DFT results

According to GGA-PBEsol, tetragonal Cu3Fe5 (I4/mmm, tetragonal) has a magnetic moment of 1.60 μB per atom.
According to PBEsol+U, ilmenite-type SnMnO3 (R-3) (at 2.5 GPa) has a magnetic moment of 0.00 μB per atom.
According to GGA-PBEsol, trigonal AlFe6SbZr4 (P-3m1, trigonal) (spins ferromagnetic) has a magnetic moment of 0.66 μB per atom.
According to GGA-PBEsol, cubic AuEu2Pt (Fm-3m, cubic) (-1.2% biaxial strain in the (001) plane) has a magnetic moment of 3.45 μB per atom.
According to GGA-PBEsol, tetragonal AsCsFe2Si (I4mm, tetragonal) (+0.5% biaxial strain in the (001) plane) has a magnetic moment of 0.47 μB per atom.
At the r²SCAN level, cubic Mg4MoN4 (P-43m, cubic) (remark: doubtful) shows a magnetic moment of 0.22 μB per atom.
At the GGA-PBEsol level, rhombohedral CdFeOS (R3m, rhombohedral) shows a magnetic moment of 0.93 μB per atom.
At the r2SCAN+rVV10 level, MnSbS3 (R-3) (-2.4% biaxial strain in the (0001) plane) shows a magnetic moment of 0.00 μB per atom.